Ti2TaHfSi4 (space group Pmmm, orthorhombic) by PET-MAD-S 1.6 (machine-learned potential) → cell volume per atom 15.5 Å³/atom
olivine-type MnLiAsO4 by PET-OMat-S (machine-learned potential) (remark: not the ground state) → cell volume per atom 12.1 Å³/atom
SnHfSrBaO6 (space group Pmmm, orthorhombic), uniaxially strained by -1.6% along [010] by PET-OMAD-S (machine-learned potential) → cell volume per atom 13.7 Å³/atom
ordered Zr0.25Ti0.75O2 (space group Cm, monoclinic) by CHGNet 0.3.0 (machine-learned potential) → cell volume per atom 12.5 Å³/atom
PbSi3CGe3 (space group Pmm2, orthorhombic) by GGA-PBEsol → cell volume per atom 20.3 Å³/atom
SnAgNi2 (space group Fm-3m, cubic), +2.4% (111) biaxial strain by r²SCAN → cell volume per atom 14.8 Å³/atom
Pt3S2Se4 (space group P-3m1), +1.5% uniaxial strain along [11-20] by PBE+D3(BJ) → cell volume per atom 19.0 Å³/atom
Sn3Ag12Sb (space group Pmm2, orthorhombic), uniaxially strained by -3% along [100] by GGA-PBEsol → cell volume per atom 18.1 Å³/atom